Calculated properties

Hf2Zr3Ir3H in P63/mcm | r2SCAN | net moment: 0.00 μB per atom
SrLaFe2N3 in C2 | r2SCAN | net moment: 0.00 μB per atom
Rb2KAs in Fm-3m | r2SCAN+rVV10 | net moment: 0.00 μB per atom
SrCu2P4 in I4/mmm | PBE | net moment: 0.00 μB per atom
ZnCN2 in I-42d | r2SCAN | net moment: 0.00 μB per atom
KAu(SH)2 in C2 | r2SCAN+rVV10 | net moment: 0.00 μB per atom
In3Se2Cl5 in P3 | HSE06+D3 | net moment: 0.00 μB per atom
ordered Hf0.5Zr0.5O2 in I41/a | r2SCAN | net moment: 0.00 μB per atom
NaCuTe in P4/nmm | r2SCAN+rVV10 | net moment: 0.00 μB per atom
NaBeSi2P in P3m1 | r2SCAN | net moment: 0.00 μB per atom
LiSrHg2 in Fm-3m | r2SCAN | net moment: 0.00 μB per atom
Ca5As6P2 in C2/m | r2SCAN | net moment: 0.00 μB per atom
K2HgO2 in I4/mmm | r2SCAN | net moment: 0.00 μB per atom
Cs2YF5 in P4/mmm | r2SCAN | net moment: 0.00 μB per atom
Dy3CuSiSe7 in P63 | r2SCAN+rVV10 (remark: 4f moments left out) | net moment: 0.00 μB per atom
Ba2(O2)F2 in C2/m | r2SCAN+rVV10 | net moment: 0.00 μB per atom